[HSE06] GaAl3P3As [P3m1]: calculated band gap E_g = 2.22 eV
[r2SCAN] MgSO4 [I41/amd], (110) surface, 9.3 Å film: conduction band minimum below the vacuum level = 2.29 eV
[r2SCAN+rVV10] tetragonal Ba5InSi2 [I4/mcm, No. 140], neutral Si vacancy defect, 32-site supercell, all Δμ = 0 relative to the elemental phases: formation enthalpy = 1.56 eV
[vdW-DF-cx] trigonal GeSiC [P-3m1, No. 164], neutral Si antisite on the Ge site, 24-atom simulation cell: mean density of states in a window of roughly ±0.4 eV centred on E_F = 0.109 states/eV per atom
[TASK] PtTeCl2 [P-1] (remark: doubtful): directionally averaged hole effective mass (harmonic mean) = 1.377 m_0
[PBEsol] rhombohedral SrTa3O6 [R3m, No. 160], neutral Ta vacancy defect, 50-atom simulation cell: mean density of states in a window of roughly ±0.4 eV centred on E_F = 0.382 states/eV per atom
[HSE06] AuBi, (10-10) film, about 12 Å thick: calculated band gap E_g = 0.00 eV
[vdW-DF2] monoclinic Co5Ni2 [C2/m, No. 12], (001) facet, film thickness 16.2 Å: work function = 4.68 eV
[LDA (VWN)] tetragonal TiRhCu2 [I4/mmm, No. 139], (100) facet, film thickness 7.1 Å: mean density of states in a window of roughly ±0.2 eV centred on E_F = 0.644 states/eV per atom
[HSEsol] tetragonal Ru2PtNiAl4 [P4mm, No. 99], Mn replacing Ru (14-fold site), 1 of 8 replaced: spin polarisation of the electronic states near the Fermi level = -4.81 %, highest spin moment of any atom = 3.857 μ_B
[PBEsol] Cr3Si [Pm-3n], Fe substituting for Si, 1 in 8: substitution energy E_sub = 1.95 eV
[PBEsol] monoclinic BaPt2InSn [P21/m, No. 11], (010) facet, film thickness 9.3 Å: work function = 3.66 eV